Calculated properties

Compound  Symmetry  System  Functional  Remark  Result
dehydrated amorphous SiO2 surface exposing strained silicon atoms and bearing 1.4 free OH groups per square nanometer  -  C atom (bonded to H and 2 C; one of 5 alike) of intact adsorbed benzaldehyde, surface concentration Γ = 0.69 nm⁻²  r2SCAN ΔSCF on r2SCAN+rVV10 geometries  not checked against measurements; one small patch, and a learned potential made the glass; the surface is metastable, as it has a lower form; at best metastable, as a reacted form is lower; less sure, as electrons probably drifted into a level that the hole pulls down  core-level C 1s binding-energy shift (relative to C bonded to H and 2 C in gaseous benzaldehyde, 1.39 and 1.39 Å from its heavy neighbours) 0.47 eV; final-state (screening) part of the C 1s shift (relative to C bonded to H and 2 C in gaseous benzaldehyde, 1.39 and 1.39 Å from its heavy neighbours) -0.80 eV
Co native oxide surface model: wurtzite CoO(0001), 5.7 OH/nm², all bridging  -  reaction Ru(EtCp)2 → C14H17Ru* + H* (by C-H scission, and then H2O leaves to the gas; Ru(EtCp)2 = bis(ethylcyclopentadienyl)ruthenium) at a full inhibitor layer of aniline (bound by aniline + OH* → C6H6N* + H2O; 3.6 per nm²), less one molecule per cell,, 1.40 nm² supercell, gas pressure 10 Pa  transition-state theory on HSE06-D3(BJ)//r2SCAN+rVV10  not checked against measurements; an unconfirmed saddle; other bonds change too; the reference layer relaxed to a lower form; with estimated vibrations  log10(k_rev/s⁻¹) at 250 °C 9.3
the gas-phase dissociative ionization e⁻ + GeHI → GeI + H⁺ + 2 e⁻  -  -  ωB97M-V//ωB97X-D3(BJ)  not checked against measurements  0 K thermochemical threshold energy 16.18 eV
zinc-blende AlAs  F-43m  Sn on Al's site  DD-RSH-CAM  a lower state may be missing; a charge may not be stable; this method missed its lab check  acceptor level (0/-) above E_v 2.22 eV; acceptor level (0/-) below E_c 0.02 eV
amorphous In-Ga-Zn oxide (In:Ga:Zn = 5:1:6)  -  O atom (neighbours Ga at 1.92 Å (which has 4 O), Zn at 2.16 Å (4 O), In at 2.20 Å (5 O), In at 2.25 Å (5 O)), defect-free, quenched sample 2, 1 eV broadening, energy scale calibrated to ZnO's measured peak  LAK with a full core hole on r2SCAN geometries  not checked against measurements; a learned potential made the glass  maximum cross section σ_max of the sole O K-edge absorption peak 1.26 Mb
fluorite-type PtAl2  Fm-3m, #225  -  r2SCAN with spin–orbit coupling  not checked against measurements  ρ₀ × λ, isotropic constant electron mean free path 8.57 ×10⁻¹⁶ Ω m²
sublimation 1/2 Zr2(C6H18N4Si)2(NMe2)4(s) → ZrC10H30N6Si(g) (C6H18N4Si has SMILES CN(C)[Si]([N-2])(N(C)C)N(C)C)  -  2 formula units per primitive cell of the C2/c molecular crystal  rev-vdW-DF2  this method missed its lab check on differences between like compounds; this functional's sublimation energies depend on the pseudopotentials  static-lattice sublimation energy 280.1 kJ mol⁻¹; enthalpy of sublimation at 298 K 276.6 kJ mol⁻¹
body-centered cubic Mo  -  (Ti_Mo + V_Mo) complex, lowest-energy state along the hop path  DFT-r2SCAN  a rival form or path lies close; the same calculation in PBEsol missed its lab check  minimum principal component of the elastic dipole tensor (positive = expansive) -9.8 eV; intermediate eigenvalue of the elastic dipole tensor (positive for lattice expansion) -9.6 eV; largest principal value of the elastic dipole tensor (positive for lattice expansion) -9.4 eV
C2H4 dissociation (C2H4* → 2 CH2*) on the Si termination of PtSi(011) (b < a < c setting)  -  -  r2SCAN+rVV10//rev-vdW-DF2  not checked against measurements  Δ_rE for separately adsorbed species 1.36 eV
MoIr3  P63/mmc, #194  crystal structure from r2SCAN  LAK  -  ρλ along the a axis at constant λ 9.76 ×10⁻¹⁶ Ω m²; ρλ along the c axis at constant λ 8.56 ×10⁻¹⁶ Ω m²; ratio λ/⟨σ⟩ of mean free path to direction-averaged conductivity (constant λ) 9.32 ×10⁻¹⁶ Ω m²
α-Ge  -  (B_Ge + N_Ge) complex, at the measured lattice, charge 0, atom: N with 3 Ge at 1.96 Å, part of the defect  HSE06 ΔSCF on r2SCAN geometries  such values missed their lab check; one k-point can split like atoms by about 0.3 eV  N 1s XPS chemical shift vs. N on the Ge site (q = -1) 0.52 eV
Ru(0001) (clean surface)  -  reaction Hf(MeCp)2Me(OMe) → C14H19HfO* + H* (by C-H scission; Hf(MeCp)2Me(OMe) = methoxo(methyl)bis(methylcyclopentadienyl)hafnium) at a full inhibitor layer of trimethoxy(propyl)silane (bound by Si(nPr)(OMe)3 → SiC6H15O3* + ½ H2; 1.9 per nm²), slab cell with a surface area of 1.57 nm²  optB88-vdW//r2SCAN+rVV10  not checked against measurements  transition-state energy relative to the separated reactants 1.35 eV; activation barrier from the adsorbed state 2.35 eV; transition-state energy difference between the inhibited and uninhibited surfaces (inhibited − uninhibited, each at its best site) 2.92 eV